DFT results

- otherwise H-covered Ge(001)-2×1, reaction SiH2* → Si* + H2(g) (elimination from an adsorbed fragment; the group's H leaves with one of its own H atoms) bridging neighbouring atoms of two dimers in one row (Ge and Ge), 2.56 nm² cell: r²SCAN+rVV10 zero-point correction to the activation barrier -0.12 eV, zero-point correction to the reaction energy (to the separated products) -0.15 eV
- otherwise H-passivated Si(001)-2×1 surface, reaction NH3(g) → NH2* + H* (dissociative adsorption) at the two atoms of one dimer (bare Si and bare Si), periodic surface cell, 2.36 nm²: r²SCAN+rVV10 zero-point correction to the activation barrier (from the adsorbed state) -0.21 eV, zero-point correction to the transition-state energy (relative to the separated reactants) -0.06 eV, zero-point correction to the adsorption energy before reaction 0.15 eV, zero-point correction to the reaction energy (from the separated reactants to the product) -0.01 eV
- β-Si3N4(0001) with 6.0 OH and 6.0 NH per nm², etch step (*N)2(*NH)SiF + HF(g) + HF(g) → (*N)(*NH)SiF2 + *NH + HF(g) (HF breaking the Si-N back bond (to *N), with a second HF as the proton's relay), 1.50 nm² cell: r²SCAN+rVV10 (remark: the surface is metastable, as it has a lower form) zero-point correction to the activation barrier (from the adsorbed state) -0.03 eV, zero-point correction to the transition-state energy (relative to the separated reactants) 0.13 eV, zero-point correction to the co-adsorption energy of both molecules before reaction 0.16 eV, zero-point correction to the reaction energy (from the separated reactants to the separated products) 0.11 eV
- stepped (0001) surface of 4H-SiC (bilayer step height), all other surface sites capped by H, reaction F* + H* → HF(g) (recombinative desorption) at two neighbouring atoms of a step's edge (C-F and C-H), periodic surface cell, 2.62 nm²: r²SCAN+rVV10 (remark: other bonds change too; the surface rearranged as it relaxed) zero-point correction to the activation barrier -0.20 eV, zero-point correction to the reaction energy (to the separated products) -0.13 eV
- clean GaN(10-10), reaction Al(CH3)3(g) → Al(CH3)2* + CH3* (dissociative adsorption; Al(CH3)2 goes to the N atom and CH3 to the Ga atom) at two top atoms that surface each other across a trough (bare Ga and bare N), 1.32 nm² cell: r²SCAN+rVV10 zero-point correction to the activation barrier (from the adsorbed state) 0.02 eV, zero-point correction to the transition-state energy (relative to the separated reactants) 0.01 eV, zero-point correction to the adsorption energy before reaction -0.01 eV, zero-point correction to the reaction energy (from the separated reactants to the product) 0.03 eV
- fluorinated (1̄11) facet of m-HfO₂ carrying 18.3 F per square nanometre, ligand transfer F* + SiCl4 → Cl* + SiFCl3, which hands Cl to a top Hf atom (originally bonded to 5 F and 3 O; already with 2 Cl in place of as many F; already 2.8 Å from its original site), 1.31 nm^2 surface supercell: r²SCAN+rVV10 (remark: the starting surface has a lower form; the surface is metastable, as it has a lower form) zero-point correction to the activation barrier (from the adsorbed state) 0.00 eV, zero-point correction to the transition-state energy (relative to the separated reactants) 0.02 eV, zero-point correction to the adsorption energy before reaction 0.02 eV
- bare r-TiO₂(110) (r = rutile), etch step COF2(g) → COF (on 1 O) + F (on 1 Ti) (COF2 breaking its C-F bond), 1.15 nm^2 surface supercell: r²SCAN+rVV10 (remark: sensitive to the slab's thickness) zero-point correction to the activation barrier (from the adsorbed state) -0.06 eV, zero-point correction to the transition-state energy (relative to the separated reactants) -0.01 eV, zero-point correction to the adsorption energy before reaction 0.04 eV, zero-point correction to the reaction energy (from the separated reactants to the product) 0.03 eV
- hydroxylated α-cristobalite SiO₂(101) with 4.9 single silanols per nm², reaction O-Zr(NMe2)3* + H → O-Zr(NMe2)2* + HNMe2 (ligand's removal by a hydrogen atom; following O-H* + Zr(NMe2)4 → O-Zr(NMe2)3* + HNMe2; the grafted Zr is bonded to one O and one OH of the surface), periodic surface cell, 1.63 nm²: r²SCAN+rVV10 (remark: an electron probably moves on adsorption; the surface has already gained unpaired spins) zero-point correction to the activation barrier (from the adsorbed state) -0.02 eV, zero-point correction to the adsorption energy before reaction 0.16 eV